* MgTe (P4₂/mnm, tetragonal), +0.5% uniaxial strain along [100]: PBEsol threshold energy for strong absorption (10 per micrometer) 3.305 eV, optical reflectance for 589 nm light 21.01 %, refractive index n (λ = 589 nm) 2.693, extinction coefficient k at 589 nm 0.000, refractive index n (λ = 193 nm) 1.418, extinction coefficient k at 193 nm 2.336
* CaNaAs (F-43m, cubic), on the lattice of NaCaP: PBEsol threshold energy for strong absorption (10 per micrometer) 2.085 eV, optical reflectance for 589 nm light 31.69 %, refractive index n (λ = 589 nm) 3.496, extinction coefficient k at 589 nm 0.507, refractive index n (λ = 193 nm) 0.942, extinction coefficient k at 193 nm 1.541